Y2Sc3In2N7 [R3m] by PET-OMat-S (machine-learned potential) → bulk modulus K 169 GPa
Ba3B2Hf3O12 [#189] by SevenNet-0 (machine-learned potential) → bulk modulus K 134 GPa